DFT results

Q: What does HSE06 give for a Fe substitutional on Ge (FeGe) in tetragonal GeO2 (charge -1, spin 5/2, about D2h symmetry, nucleus: Ge with 6 O at 1.84 to 1.93 Å, 2.87 Å from the atom with the most spin, mean of 2 alike) (remark: the isotropic part lacks core polarization)?
A: The principal ⁷³Ge hyperfine value (smallest in size) is -0.60 MHz, the principal ⁷³Ge hyperfine value (middle in size) is -0.67 MHz and the principal ⁷³Ge hyperfine value (largest in size) is -0.99 MHz.

Task: estimate the HSE06 result for In on Ge's site next to N on Ge's site in diamond-cubic Ge in Fd-3m (at the measured lattice, charge -1, spin 1/2, about C3v symmetry, nucleus: Ge with 4 Ge at 2.45 to 2.47 Å, 6.36 Å from the atom with the most spin, mean of 6 alike) (remark: the cell is far too small for this state; sensitive to the k-mesh; the isotropic part lacks core polarization).
Answer: principal ⁷³Ge hyperfine value (smallest in size) -17.2 MHz, principal ⁷³Ge hyperfine value (middle in size) -17.5 MHz and principal ⁷³Ge hyperfine value (largest in size) -18.6 MHz

Q: What does HSE06 give for the P–P complex (PSi–PGe) in zinc-blende SiGe in F-43m (an ordered alloy, charge +1, spin 1/2, about C3v symmetry, nucleus: Ge with 4 Si at 2.40 Å, 6.19 Å from the atom with the most spin, mean of 3 alike) (remark: rough, as it's sensitive to the k-mesh; the isotropic part lacks core polarization)?
A: The principal ⁷³Ge hyperfine value (smallest in size) is -8.69 MHz, the principal ⁷³Ge hyperfine value (middle in size) is -9.07 MHz and the principal ⁷³Ge hyperfine value (largest in size) is -11.0 MHz.